Q: What does DFT (LDA) give for SiSn (space group P-6m2) (at 0.5 GPa) (remark: doubtful: the gap is so narrow that the bands may be crossed or inverted)?
A: The calculated energy gap is 0.1 eV.

Task: estimate the DD-PBE0 result for Pb2AlNbO6 (space group P4/mmm).
Answer: calculated energy gap 1.9 eV

Q: What does HISS give for Sr$_{3}$PbO$_{4}$ (space group #38) (+4.5% biaxial strain in the (100) plane, other dimensions held)?
A: The calculated energy gap is 3.3 eV.

Q: What does r²SCANh give for rutile MgF$_{2}$ (space group #136) (started as rutile)?
A: The calculated energy gap is 9.2 eV.
Experiment gives it a band gap of 12.2 eV.